DFT results

monoclinic Ba3Ag2Sn2(010) slab in C2/m, 9.9 Å slab | AM05 | density of states within about 0.2 eV of the Fermi level 0.561 states/eV per atom
monoclinic La4CSe3(010) slab in P2/c, 8.4 Å slab | HSE06 hybrid DFT | density of states within about 0.2 eV of the Fermi level 0.358 states/eV per atom
trigonal YSc2S3(11-20) slab in P-3m1, 3.7 Å slab | r2SCAN meta-GGA | density of states within about 0.2 eV of the Fermi level 1.014 states/eV per atom
orthorhombic Ru3Ir in Pmmn | r2SCAN-L | density of states within about 0.2 eV of the Fermi level 0.872 states/eV per atom
Ti4Nb2CN5 in C2/m, (100) surface, 4.5 Å film | DFT (PBEsol) (remark: doubtful) | density of states within about 0.2 eV of the Fermi level 0.522 states/eV per atom
Zr3CoNi2Al3, (10-10) film, about 12 Å thick (on the ordered crystal's own axes), with Pt for the outermost Ni | DFT-LDA | density of states within about 0.2 eV of the Fermi level 0.809 states/eV per atom
tetragonal Mn4Co3Ni(100) slab in I4/mmm, 10.0 Å slab | HSE06 hybrid DFT | density of states within about 0.2 eV of the Fermi level 0.384 states/eV per atom | spin polarisation near the Fermi level -31.80 % | largest spin moment on one atom 3.962 μB
monoclinic InGa3N3As in Cm | r2SCAN meta-GGA | density of states within about 0.2 eV of the Fermi level 0.050 states/eV per atom
trigonal Ta2Mo2CN(10-10) slab in P-3m1, 13.4 Å slab | r2SCAN+SOC | density of states within about 0.2 eV of the Fermi level 0.653 states/eV per atom
GdRhSi in Pnma, (110) surface, 7.3 Å film | optPBE-vdW | density of states within about 0.2 eV of the Fermi level 0.949 states/eV per atom | spin polarisation near the Fermi level -12.02 % | largest spin moment on one atom 6.794 μB
Mg3ZnAl in C2/m | rev-vdW-DF2 | density of states within about 0.2 eV of the Fermi level 0.325 states/eV per atom
CoNiCu3Al5 in P4mm, (110) surface, 4.1 Å film | r2SCAN meta-GGA | density of states within about 0.2 eV of the Fermi level 0.399 states/eV per atom | largest spin moment on one atom 1.347 μB